DFT results

Task: estimate the DFT (PBEsol) result for Nb2Mo16C9 in C2/m (dopants close together).
Answer: D(E) averaged from about 0.4 eV below to about 0.4 eV above EF 0.597 states/eV per atom and energy change ΔE on forming the pair from isolated defects 0.053 eV

Q: What does DFT (PBEsol) give for a neutral W vacancy (site 2 of 2) in Nb3W4 in R3 (35-atom cell)?
A: The D(E) averaged from about 0.4 eV below to about 0.4 eV above EF is 0.692 states/eV per atom.

Task: estimate the DFT (PBEsol) result for Cr_Mo in TaWMo2Se8 in P-6m2 (1 out of 6).
Answer: D(E) averaged from about 0.4 eV below to about 0.4 eV above EF 0.215 states/eV per atom

Task: estimate the DFT-LDA result for Zr2WTiTe8 in C2/m.
Answer: D(E) averaged from about 0.4 eV below to about 0.4 eV above EF 0.599 states/eV per atom